Relaxed structures from a DFT study of N on O's site at the threading mixed (a+c) dislocation in ZnO (P63mc)

They can include metastable forms and reference structures, such as a clean host or a free molecule. Learned potentials proposed many of the starting structures, and made any amorphous part.

The defect in the dipole's cell (NO335Zn336, net moment 1 μB), relaxed in r2SCAN:
672
Lattice="19.4025 -19.5811 2.2742 19.1206 19.5811 -3.3933 0 0 10.4225" pbc="T T T"
O 21.894 9.3 -1.958
O 17.093 12.113 -2.005
O 23.55 12.126 -1.986
O 20.341 12.107 -1.924
O 15.601 15.011 -1.939
Zn 28.363 7.48 -1.763
O 18.888 14.92 -1.816
O 22.129 14.928 -1.814
Zn 13.815 10.28 -1.658
Zn 26.731 10.246 -1.609
O 17.659 17.727 -1.598
O 20.871 17.715 -1.6
Zn 15.412 7.351 -1.513
Zn 15.455 13.087 -1.458
Zn 26.887 4.74 -1.361
Zn 25.156 7.484 -1.422
Zn 17.017 10.215 -1.423
Zn 23.513 10.26 -1.385
Zn 25.181 13.056 -1.401
Zn 18.692 7.419 -1.309
Zn 21.95 7.455 -1.278
Zn 20.276 10.229 -1.326
Zn 18.708 13.02 -1.295
Zn 21.956 13.041 -1.279
Zn 17.248 15.829 -1.17
Zn 20.516 4.663 -1.105
Zn 23.738 4.679 -1.145
Zn 20.512 15.825 -1.121
Zn 35.742 0.893 -0.968
Zn 32.541 1.282 -0.952
Zn 28.884 2.095 -1.033
Zn 25.75 1.916 -0.912
Zn 19.275 18.62 -0.883
Zn 19.358 1.899 -0.824
Zn 22.557 1.898 -0.836
Zn 30.657 -0.529 -0.747
O 32.908 4.763 -0.661
Zn 24.524 -0.89 -0.526
Zn 27.683 -0.826 -0.539
O 8.453 1.938 -0.516
O 11.654 1.883 -0.533
Zn 34.596 3.749 -0.428
O 7.221 4.704 -0.287
Zn 26.581 -3.665 -0.182
Zn 13.011 0.554 -0.218
N 31.725 -4.369 -0.083
O 10.553 4.622 -0.126
O 9.03 7.475 -0.085
Zn 29.885 -3.509 -0.049
Zn 3.649 0.913 0.033
Zn 6.848 0.928 0.013
Zn 10.029 0.873 -0.001
O 29.88 4.763 0.03
Zn 28.403 -6.424 0.138
O 10.696 10.313 0.055
Zn 17.032 -3.75 0.15
Zn 5.587 3.731 0.246
O 12.307 7.382 0.169
O 28.268 7.527 0.203
Zn 8.835 3.711 0.306
O 13.869 10.301 0.339
Zn 31.649 -6.299 0.444
Zn 31.58 3.974 0.435
O 13.957 4.402 0.353
Zn 7.365 6.539 0.434
O 26.662 10.292 0.36
Zn 12.126 3.568 0.515
O 15.472 7.359 0.487
O 25.118 7.486 0.546
O 15.504 13.116 0.534
O 12.342 -4.738 0.64
O 26.854 4.708 0.605
Zn 10.595 6.465 0.603
Zn 29.941 6.624 0.625
O 17.054 10.233 0.566
O 23.481 10.284 0.589
O 25.121 13.112 0.573
Zn 15.581 -6.586 0.689
O 33.853 -1.708 0.697
O 18.718 7.406 0.677
O 21.948 7.445 0.698
O 20.278 10.244 0.654
O 18.719 13.056 0.689
O 21.93 13.081 0.699
O 10.74 -7.499 0.806
O 17.25 4.547 0.777
O 23.745 4.644 0.83
Zn 12.232 9.276 0.795
Zn 28.333 9.378 0.82
O 17.269 15.885 0.821
Zn 33.313 -3.624 0.902
O 28.964 1.97 0.941
O 20.533 4.62 0.881
Zn 13.825 6.323 0.938
O 20.492 15.881 0.863
Zn 14.045 -3.941 1.047
O 35.762 1.002 1.017
O 32.571 1.358 1.02
Zn 13.801 12.192 0.964
O 22.588 1.843 1.148
O 25.794 1.851 1.072
Zn 26.774 6.598 1.088
Zn 15.4 9.262 1.075
Zn 25.121 9.352 1.133
O 19.238 18.685 1.096
O 7.588 -7.473 1.191
Zn 12.421 -6.601 1.225
O 9.294 -4.695 1.214
O 30.624 -0.562 1.204
O 16.169 1.716 1.184
O 19.379 1.827 1.163
Zn 28.493 3.845 1.165
Zn 17.064 12.104 1.213
Zn 17.076 6.469 1.256
Zn 23.58 6.537 1.325
Zn 18.654 9.297 1.253
Zn 21.906 9.325 1.277
Zn 20.332 12.103 1.306
Zn 23.562 12.13 1.253
Zn 15.569 14.951 1.263
Zn 10.817 -9.352 1.407
O 27.72 -0.925 1.431
Zn 35.507 -0.92 1.428
Zn 15.582 3.621 1.357
Zn 20.345 6.522 1.376
Zn 18.874 14.886 1.409
Zn 22.117 14.906 1.419
O 6.196 -4.639 1.474
O 11.33 -1.955 1.517
O 21.349 -0.965 1.492
O 24.555 -0.958 1.455
Zn 25.37 3.738 1.476
O 34.526 3.879 1.528
O 14.927 -1.378 1.556
O 18.126 -1.025 1.558
Zn 32.506 -0.632 1.586
Zn 18.901 3.722 1.554
Zn 22.162 3.733 1.578
Zn 17.642 17.663 1.63
Zn 20.849 17.676 1.63
Zn 9.249 -6.581 1.707
O 8.165 -1.828 1.659
O 12.968 0.582 1.737
Zn 10.944 -3.844 1.765
O 23.361 -3.753 1.776
O 26.631 -3.747 1.81
O 4.961 -1.837 1.754
Zn 27.457 1.005 1.78
Zn 30.696 1.503 1.787
Zn 34.23 1.961 1.82
O 20.139 -3.763 1.861
Zn 17.826 0.901 1.926
Zn 21 0.942 1.894
Zn 24.215 0.95 1.853
O 20.135 -14.894 2.045
O 23.356 -14.884 1.962
O 21.909 -6.548 2.033
O 25.154 -6.536 1.999
O 29.98 -3.658 1.971
O 10.048 0.948 1.971
O 3.673 0.958 2.014
O 6.877 0.979 1.992
O 21.901 -12.116 2.118
O 25.149 -12.096 2.083
O 23.572 -9.325 2.1
O 26.837 -9.298 2.138
O 28.429 -6.476 2.128
O 16.969 -3.886 2.111
Zn 7.82 -3.718 2.091
Zn 29.405 -1.726 2.145
Zn 14.853 0.629 2.106
O 20.343 -9.344 2.215
O 18.696 -6.595 2.231
Zn 4.624 -3.724 2.233
Zn 22.969 -1.853 2.203
Zn 26.17 -1.842 2.192
O 5.611 3.778 2.231
O 16.979 -14.835 2.258
O 18.692 -12.097 2.297
Zn 19.771 -1.861 2.271
Zn 13.052 -1.462 2.34
Zn 9.826 -0.978 2.346
O 31.382 3.675 2.283
O 8.877 3.777 2.297
Zn 19.844 -18.698 2.353
Zn 16.588 -1.976 2.374
Zn 6.584 -0.924 2.431
O 7.387 6.578 2.417
O 17.115 -9.335 2.493
O 31.683 -6.341 2.471
Zn 21.775 -4.646 2.523
Zn 24.996 -4.628 2.486
Zn 3.361 -0.939 2.482
O 12.209 3.671 2.519
Zn 21.767 -15.881 2.551
O 15.485 -12.083 2.638
Zn 28.297 -4.549 2.583
Zn 33.056 4.643 2.598
O 10.638 6.502 2.591
O 29.855 6.527 2.593
Zn 18.582 -15.907 2.678
Zn 23.538 -13.057 2.681
Zn 25.206 -10.233 2.732
Zn 23.545 -7.441 2.674
Zn 26.787 -7.402 2.706
O 15.49 -6.551 2.654
Zn 18.636 -4.696 2.709
Zn 11.731 1.737 2.686
Zn 2.075 1.853 2.741
Zn 5.281 1.881 2.707
Zn 8.491 1.871 2.716
Zn 20.325 -13.079 2.783
Zn 21.986 -10.266 2.777
Zn 28.44 -10.229 2.833
Zn 20.355 -7.472 2.797
O 12.274 9.281 2.791
O 28.259 9.316 2.787
O 13.919 -9.312 2.913
Zn 30.035 -7.36 2.903
O 13.847 -3.672 2.899
O 33.422 -3.562 2.911
Zn 7.238 4.675 2.937
O 13.88 6.321 2.941
Zn 17.154 -13.045 3.039
Zn 18.784 -10.259 2.972
Zn 31.618 -4.423 3.042
O 13.852 12.193 2.968
O 12.312 -12.055 3.117
Zn 17.167 -7.472 3.095
O 28.359 3.698 3.135
Zn 10.534 4.579 3.084
O 26.698 6.518 3.058
Zn 9.007 7.472 3.133
O 15.439 9.246 3.072
O 25.078 9.314 3.103
O 12.332 -6.512 3.193
Zn 15.506 -4.662 3.2
O 17.11 6.43 3.246
O 18.671 9.279 3.238
O 17.092 12.11 3.206
O 23.55 12.126 3.225
Zn 15.594 -10.25 3.323
Zn 30.048 4.698 3.276
O 23.537 6.479 3.3
O 21.894 9.299 3.253
Zn 10.652 10.326 3.267
O 20.34 12.106 3.287
O 15.586 14.998 3.27
O 10.732 -9.286 3.374
O 35.467 -0.856 3.406
O 15.646 3.543 3.364
O 20.339 6.477 3.357
Zn 12.241 7.374 3.377
Zn 28.362 7.48 3.449
O 18.884 14.918 3.397
O 22.128 14.928 3.398
Zn 13.992 -12.998 3.483
O 32.433 -0.596 3.55
O 25.291 3.649 3.45
O 18.907 3.655 3.544
Zn 13.843 4.4 3.533
Zn 14.005 -7.47 3.56
O 22.125 3.66 3.56
Zn 26.731 10.246 3.602
Zn 13.813 10.286 3.552
O 17.649 17.721 3.616
O 20.867 17.714 3.613
O 9.163 -6.506 3.675
O 10.804 -3.707 3.73
Zn 15.411 7.352 3.699
Zn 12.409 -10.219 3.776
O 24.145 0.862 3.835
O 27.365 0.901 3.767
O 30.611 1.339 3.756
O 34.224 2.087 3.795
Zn 25.156 7.483 3.789
Zn 17.018 10.213 3.789
Zn 23.514 10.259 3.827
Zn 15.454 13.075 3.756
Zn 25.181 13.056 3.811
Zn 12.51 -4.678 3.889
Zn 33.826 -1.856 3.905
O 17.784 0.828 3.903
O 20.952 0.863 3.874
Zn 26.887 4.738 3.85
Zn 18.692 7.418 3.902
Zn 21.951 7.454 3.933
Zn 20.276 10.229 3.886
Zn 18.708 13.017 3.917
Zn 21.956 13.04 3.933
Zn 17.212 4.601 3.985
Zn 17.241 15.822 4.039
Zn 10.839 -7.454 4.052
O 7.732 -3.637 4.064
O 29.32 -1.886 4.131
O 14.774 0.575 4.066
Zn 20.516 4.662 4.107
Zn 23.739 4.677 4.066
Zn 20.51 15.824 4.091
O 4.57 -3.661 4.211
O 19.719 -1.936 4.25
O 22.921 -1.924 4.182
O 26.128 -1.92 4.171
Zn 35.747 0.905 4.246
Zn 28.886 2.092 4.181
O 19.86 -18.639 4.335
O 12.964 -1.326 4.303
O 9.735 -0.885 4.333
Zn 32.541 1.284 4.262
Zn 25.754 1.91 4.298
Zn 19.268 18.617 4.327
Zn 7.631 -7.459 4.436
O 16.589 -2.104 4.351
O 6.513 -0.849 4.412
Zn 16.153 1.85 4.393
Zn 19.358 1.899 4.387
Zn 22.559 1.897 4.375
O 21.776 -15.833 4.531
Zn 9.328 -4.722 4.462
O 21.713 -4.692 4.499
O 24.963 -4.67 4.47
O 3.309 -0.875 4.462
Zn 30.662 -0.541 4.457
O 28.295 -4.597 4.584
O 32.91 4.769 4.55
O 18.571 -15.835 4.654
O 23.54 -13.021 4.659
O 25.208 -10.216 4.713
O 23.518 -7.451 4.651
O 26.796 -7.411 4.695
O 18.538 -4.758 4.676
Zn 6.194 -4.659 4.714
Zn 21.33 -0.894 4.719
Zn 24.529 -0.892 4.686
Zn 27.703 -0.845 4.661
O 2.026 1.909 4.719
O 5.238 1.937 4.687
O 8.454 1.938 4.696
O 11.654 1.883 4.678
O 20.305 -13.039 4.758
O 21.96 -10.249 4.751
O 28.47 -10.213 4.823
O 20.293 -7.486 4.767
Zn 11.251 -2.078 4.758
Zn 14.895 -1.302 4.788
Zn 18.11 -0.916 4.781
Zn 34.596 3.754 4.782
O 18.73 -10.249 4.941
O 30.084 -7.361 4.909
Zn 8.128 -1.879 4.889
O 7.222 4.705 4.924
O 17.101 -13.002 5.005
Zn 23.339 -3.688 5.003
Zn 26.584 -3.671 5.021
Zn 4.933 -1.873 4.985
Zn 13.011 0.554 4.993
Zn 18.285 -17.736 5.103
O 17.075 -7.51 5.062
O 31.688 -4.408 5.075
Zn 20.141 -3.682 5.093
O 10.553 4.623 5.085
O 9.031 7.477 5.126
Zn 23.396 -14.914 5.195
Zn 25.137 -6.485 5.231
O 15.348 -4.775 5.155
Zn 29.867 -3.55 5.216
Zn 3.651 0.914 5.244
Zn 6.849 0.928 5.224
Zn 10.029 0.873 5.21
O 29.874 4.769 5.24
Zn 20.202 -14.931 5.284
Zn 25.158 -12.097 5.314
O 15.511 -10.271 5.289
Zn 23.583 -9.298 5.334
Zn 21.917 -6.494 5.268
O 10.696 10.32 5.264
O 13.892 -13.047 5.447
Zn 21.94 -12.119 5.356
Zn 26.819 -9.275 5.364
Zn 28.386 -6.43 5.351
Zn 17.031 -3.75 5.361
O 12.307 7.386 5.379
O 28.266 7.53 5.414
Zn 17.077 -14.894 5.504
Zn 18.763 -12.112 5.541
Zn 20.383 -9.32 5.456
O 13.896 -7.521 5.525
Zn 18.736 -6.54 5.475
Zn 5.588 3.731 5.457
Zn 8.835 3.711 5.518
O 13.864 10.312 5.547
Zn 31.577 3.99 5.643
O 13.957 4.404 5.564
Zn 7.366 6.54 5.646
O 26.661 10.294 5.571
O 12.318 -10.27 5.742
Zn 17.185 -9.346 5.737
Zn 31.613 -6.331 5.674
Zn 12.127 3.569 5.726
O 15.47 7.364 5.698
O 15.496 13.12 5.746
O 26.852 4.71 5.816
Zn 10.596 6.467 5.814
Zn 29.94 6.628 5.837
O 25.117 7.487 5.757
O 17.051 10.236 5.777
O 23.479 10.285 5.8
O 25.12 13.113 5.784
Zn 15.577 -12.133 5.882
Zn 15.58 -6.586 5.9
O 12.341 -4.738 5.852
O 33.824 -1.746 5.911
O 18.717 7.407 5.889
O 21.947 7.446 5.91
O 20.276 10.245 5.866
O 18.714 13.057 5.9
O 21.927 13.082 5.91
O 10.74 -7.499 6.017
O 17.249 4.549 5.988
O 23.743 4.646 6.041
Zn 12.23 9.28 6.006
Zn 28.332 9.381 6.032
O 17.248 15.883 6.029
Zn 33.312 -3.658 6.099
O 20.532 4.621 6.092
Zn 13.825 6.325 6.149
O 20.484 15.881 6.074
Zn 14.006 -9.361 6.159
O 35.758 0.99 6.231
O 32.574 1.345 6.235
O 28.963 1.974 6.154
Zn 13.789 12.204 6.177
Zn 14.045 -3.941 6.258
O 25.791 1.854 6.282
Zn 26.773 6.599 6.3
Zn 15.394 9.268 6.286
Zn 25.12 9.353 6.345
O 19.23 18.683 6.307
Zn 12.417 -12.116 6.363
O 7.588 -7.473 6.402
Zn 12.421 -6.601 6.436
O 9.294 -4.695 6.425
O 30.615 -0.564 6.408
O 16.168 1.716 6.395
O 19.378 1.828 6.374
O 22.586 1.844 6.358
Zn 28.492 3.848 6.377
Zn 17.058 12.107 6.426
Zn 17.074 6.472 6.467
Zn 23.578 6.538 6.536
Zn 18.651 9.299 6.465
Zn 21.905 9.326 6.488
Zn 20.328 12.105 6.517
Zn 23.56 12.132 6.464
Zn 15.547 14.952 6.485
Zn 10.817 -9.352 6.618
O 27.71 -0.92 6.631
Zn 35.489 -0.933 6.632
Zn 15.582 3.622 6.568
Zn 20.344 6.523 6.587
Zn 18.861 14.89 6.619
Zn 22.112 14.907 6.63
O 6.195 -4.639 6.686
O 11.33 -1.955 6.729
O 21.347 -0.965 6.703
O 24.552 -0.956 6.666
Zn 25.368 3.74 6.687
O 34.527 3.875 6.739
O 14.926 -1.378 6.768
O 18.125 -1.025 6.769
Zn 32.495 -0.639 6.798
Zn 18.899 3.723 6.765
Zn 22.161 3.734 6.789
Zn 17.631 17.662 6.84
Zn 20.844 17.676 6.84
Zn 9.249 -6.581 6.918
O 8.164 -1.828 6.87
O 12.968 0.582 6.949
Zn 10.944 -3.844 6.977
O 23.357 -3.753 6.987
O 26.619 -3.745 7.013
O 4.959 -1.837 6.966
Zn 27.453 1.008 6.985
Zn 30.697 1.505 6.994
Zn 34.23 1.959 7.031
O 18.231 -17.669 7.08
O 20.138 -3.762 7.072
Zn 17.825 0.902 7.137
Zn 20.999 0.943 7.105
Zn 24.213 0.952 7.064
O 23.357 -14.883 7.173
O 21.908 -6.548 7.244
O 25.153 -6.536 7.212
O 29.932 -3.64 7.218
O 10.047 0.948 7.183
O 3.671 0.957 7.226
O 6.876 0.979 7.204
O 20.137 -14.892 7.256
O 21.902 -12.116 7.329
O 25.15 -12.096 7.295
O 23.573 -9.325 7.312
O 26.837 -9.298 7.35
O 28.425 -6.473 7.341
O 16.968 -3.886 7.322
Zn 7.819 -3.718 7.302
Zn 14.853 0.63 7.317
O 20.343 -9.344 7.426
O 18.695 -6.595 7.442
Zn 4.623 -3.725 7.445
Zn 22.967 -1.853 7.414
Zn 26.167 -1.84 7.402
Zn 29.386 -1.709 7.363
O 5.61 3.778 7.442
O 16.98 -14.833 7.469
O 18.693 -12.096 7.509
Zn 19.77 -1.861 7.483
O 31.383 3.676 7.487
O 8.877 3.777 7.508
Zn 19.847 -18.695 7.565
Zn 16.588 -1.976 7.585
Zn 13.051 -1.462 7.551
Zn 9.825 -0.978 7.557
Zn 6.583 -0.924 7.642
O 7.387 6.578 7.628
O 17.116 -9.334 7.704
O 31.669 -6.315 7.679
Zn 21.772 -4.646 7.735
Zn 24.989 -4.628 7.698
Zn 3.358 -0.94 7.693
O 12.209 3.67 7.73
Zn 21.769 -15.88 7.763
O 15.486 -12.08 7.848
Zn 28.266 -4.548 7.811
Zn 33.057 4.641 7.809
O 10.638 6.5 7.802
O 29.856 6.527 7.804
Zn 18.584 -15.902 7.891
Zn 23.539 -13.057 7.893
Zn 25.206 -10.233 7.944
Zn 23.543 -7.442 7.886
Zn 26.785 -7.403 7.92
O 15.49 -6.55 7.865
Zn 18.634 -4.696 7.921
Zn 11.731 1.736 7.897
Zn 5.28 1.881 7.918
Zn 8.49 1.871 7.927
Zn 20.327 -13.078 7.995
Zn 21.986 -10.266 7.988
Zn 28.441 -10.227 8.045
Zn 20.355 -7.472 8.009
Zn 2.073 1.852 7.952
O 12.276 9.276 8.002
O 28.26 9.316 7.999
O 13.919 -9.311 8.125
Zn 30.028 -7.357 8.13
O 13.846 -3.672 8.11
O 33.351 -3.596 8.126
Zn 7.238 4.675 8.149
Zn 18.784 -10.258 8.183
O 13.881 6.32 8.152
O 13.865 12.178 8.178
Zn 17.154 -13.043 8.25
O 12.312 -12.053 8.328
Zn 17.167 -7.472 8.306
Zn 31.515 -4.394 8.264
O 28.36 3.703 8.346
Zn 10.534 4.578 8.296
O 26.698 6.52 8.269
Zn 9.007 7.472 8.344
O 15.442 9.242 8.281
O 25.078 9.315 8.314
O 12.331 -6.511 8.404
Zn 15.506 -4.662 8.411
O 18.67 9.279 8.449
Zn 15.595 -10.248 8.534
Zn 30.052 4.697 8.489
O 17.111 6.429 8.456
O 23.537 6.481 8.511
Zn 10.657 10.326 8.48
O 10.731 -9.285 8.585
O 35.449 -0.87 8.609
O 15.647 3.542 8.575
O 20.339 6.478 8.568
Zn 12.242 7.371 8.588
Zn 13.993 -12.993 8.696
O 25.29 3.653 8.661
Zn 13.843 4.399 8.744
Zn 14.005 -7.47 8.771
O 32.423 -0.601 8.76
O 18.907 3.654 8.755
O 22.124 3.661 8.771
O 9.162 -6.505 8.887
O 10.804 -3.707 8.941
Zn 12.408 -10.217 8.987
O 24.143 0.865 9.047
O 27.359 0.91 8.974
O 30.613 1.346 8.964
O 34.225 2.082 9.006
Zn 12.51 -4.678 9.101
Zn 33.805 -1.865 9.126
O 17.783 0.828 9.114
O 20.951 0.864 9.085
Zn 17.212 4.601 9.197
Zn 10.838 -7.453 9.263
O 7.73 -3.637 9.275
O 29.295 -1.847 9.348
O 14.774 0.575 9.278
O 4.567 -3.66 9.423
O 22.918 -1.924 9.393
O 26.123 -1.917 9.382
O 19.858 -18.642 9.547
O 19.718 -1.937 9.461
O 12.964 -1.326 9.514
O 9.734 -0.885 9.544
Zn 7.63 -7.457 9.648
O 16.589 -2.104 9.562
O 6.511 -0.849 9.623
Zn 16.153 1.85 9.605
O 21.775 -15.834 9.743
Zn 9.327 -4.721 9.673
O 21.713 -4.692 9.71
O 24.964 -4.668 9.682
O 3.306 -0.876 9.673
O 28.293 -4.585 9.81
O 18.57 -15.84 9.866
O 23.54 -13.021 9.871
O 25.211 -10.214 9.925
O 23.522 -7.45 9.863
O 26.805 -7.406 9.908
O 18.538 -4.758 9.888
Zn 6.191 -4.658 9.925
Zn 21.328 -0.894 9.931
O 2.024 1.908 9.93
O 5.236 1.936 9.898
O 20.305 -13.04 9.969
O 21.961 -10.249 9.962
O 28.473 -10.213 10.034
O 20.295 -7.486 9.978
Zn 11.25 -2.077 9.97
Zn 14.894 -1.302 10
Zn 18.11 -0.916 9.992
O 30.098 -7.367 10.128
Zn 8.127 -1.879 10.1
O 17.101 -13.003 10.216
O 18.73 -10.25 10.152
Zn 23.338 -3.687 10.215
Zn 4.931 -1.873 10.196
Zn 18.281 -17.741 10.315
O 17.075 -7.511 10.273
Zn 20.141 -3.683 10.305
Zn 23.396 -14.914 10.406
Zn 25.143 -6.484 10.441
O 15.348 -4.775 10.366
Zn 20.201 -14.932 10.495
Zn 25.159 -12.095 10.525
O 15.511 -10.272 10.5
Zn 23.584 -9.298 10.546
Zn 21.919 -6.494 10.479
Zn 21.94 -12.12 10.568
Zn 26.823 -9.272 10.575
Zn 17.077 -14.895 10.715
O 13.893 -13.049 10.659
Zn 20.383 -9.32 10.668
O 13.897 -7.521 10.736
Zn 18.736 -6.541 10.686
Zn 18.763 -12.113 10.753
Zn 17.185 -9.347 10.948
O 12.318 -10.271 10.953
Zn 15.578 -12.134 11.094
Zn 14.006 -9.361 11.37
Zn 12.418 -12.116 11.574
O 18.226 -17.675 12.291
